Calculated properties

Na2PbS2 (P-3m1); HSE06; calculated lowest direct band-gap energy E_dir 2.567 eV